First-principles data

When the gas-phase dissociative ionization e⁻ + Mo(NtBu)Me2 → MoMe2 + NtBu⁺ (rearranged) + 2 e⁻ is calculated with r2SCAN-D4//ωB97X-D3(BJ) (remark: not checked against measurements), the thermochemical reaction threshold ΔE(0 K) is 10.24 eV. We ran HSE on a Hf vacancy defect (Vac_Hf) in m-hafnium oxide (N↑ − N↓ equivalent to 1 μB at q = +1 and 0 μB at q = 0) (remark: the same atoms are lower as another defect; such values missed their lab check) and found that its effective harmonic phonon energy of the q = +1 potential energy curve in the +1/0 configuration coordinate diagram is 28 meV, its energy released on relaxing charge state 0 from the equilibrium geometry of charge state +1 to its own is 1.51 eV, its electron–phonon coupling strength (Huang–Rhys factor) in charge state 0, from the geometry of charge state +1 is 41, its effective harmonic phonon energy of the q = 0 potential energy curve in the +1/0 configuration coordinate diagram is 33 meV and its luminescence band width at 0 K for capture of an electron by the defect with charge +1 is 0.61 eV. When the aqueous cleavage of the Si-N bond of Si(NH2)2F-NH2 (a cluster model of silicon nitride) by HF (3 further explicit waters, etchant at 1 mol/L, associative path) is calculated with ωB97M-V/SMD//B3LYP-D4 (remark: this method missed its lab check; ωB97M-V's Si-N barriers are far below those from measured etch rates), the activation free energy at 25 °C (largest rise from the reactants or any earlier minimum) is 23.7 kJ/mol and the log10 of the pseudo-first-order Eyring rate constant per bond in s⁻¹ at 25 °C and 1 mol/L etchant is 8.6. When the Σ83 (119)[1-10] symmetric tilt grain boundary in fcc Cu is calculated with r²SCAN (remark: this method missed its lab check; may depend on the cell's size), the interfacial energy of the grain boundary is 0.722 J m⁻² and the excess volume divided by interface area, δV is 0.17 Å. When a Ga atom (bonded to 4 O; 3.43 Å from the defect) at interstitial H (charge -1; as a hydroxyl; nearest metals Ga at 2.7 Å, In at 2.7 Å, In at 2.8 Å, In at 2.9 Å and In at 3.1 Å) in amorphous indium gallium zinc oxide with an atomic ratio of In:Ga:Zn = 2:2:1 is calculated with r²SCAN (remark: not checked against measurements; a learned potential made the glass; metals trap two of the electrons, and in HSE06 such forms are almost never as stable as charge +1; without the cell's charged background, about 0.2 eV higher per unit of positive charge; with the core hole its sign may differ), the initial-state contribution to the Ga 1s binding energy shift from the average over Ga atoms in the defect-free film is -0.25 eV and the Ga 1s BE shift (initial state only, same atom, defective minus pristine) is -0.02 eV. We ran RPBE ΔSCF on r2SCAN+rVV10 geometries on a surface Ir atom (bonded to O and 9 Ir, and to Zn of the adsorbate; 1.2 Å below the adsorbate-free surface's top heavy atom; one of 3 alike) beside reacted ZnMe2 (split into CH3Zn (on Ir) and CH3 (on Ir)) on (2×2)-O_fcc/Ir(111) at θ_O = 0.25 (surface coverage 0.98 nm⁻²) (remark: its lab check passed, but had no case like this; other products may be lower) and found that its Ir 4f7/2 core-level binding energy (CLBE, Fermi-level reference, aligned to one measured peak) is 60.65 eV and its Ir 4f7/2 binding energy shift relative to the substrate peak is -0.16 eV. We ran transition-state theory on rev-vdW-DF2//r2SCAN+rVV10 on the reaction Mo(PhEt)2 → C16H19Mo* + H* (by C-H scission; Mo(PhEt)2 = bis(ethylbenzene)molybdenum) at a full inhibitor layer of aniline (bound by aniline → C6H6N* + ½ H2; 2.6 per nm²) on bare (110) face of molybdenum (1.54 nm² periodic slab, gas held at 10 Pa) (remark: not checked against measurements; a spectator ligand has slipped on or left its metal; a structure isn't fully relaxed; an unconfirmed saddle; the inhibitors move aside, over an unknown barrier; with estimated vibrations) and found that its log10 of the reactive sticking coefficient at 250 °C is -23.0. We ran HSE06-D3(BJ)//r2SCAN+rVV10 on the etch step (*O)3Si(NH2) + HF(g) → (*O)3SiF + NH3(g) (HF replacing NH2) on low-cristobalite SiO₂(101) carrying 4.9 single silanol (≡Si–OH) sites per nm² (1.63 nm² slab model) and found that its theoretical initial thin-slab band gap including surface states is 6.96 eV, its vacuum-aligned HOMO level of the starting slab is -8.25 eV, its pre-reaction lowest unoccupied energy level of the slab with respect to vacuum is -1.28 eV, its theoretical gap between the highest occupied and lowest unoccupied levels of the thin slab, surface states included, after the step and loss of any gaseous product is 7.75 eV, its highest occupied energy level of the slab relative to vacuum after the reaction step and removal of any gaseous product is -9.16 eV and its E_LUMO − E_vac of the slab (after the step, any gaseous product desorbed) is -1.40 eV.